Simulation summary

TiTaWVC2 (Pm), 1 + 1 superlattice by PET-MAD-S 1.6 (machine-learned potential) → mean atomic volume 12.4 A^3/atom
Ti2TaNbSi2Ge2 (Pmm2), 1 + 1 superlattice by LDA → density of states within about 0.4 eV of the Fermi energy 0.560 states/eV per atom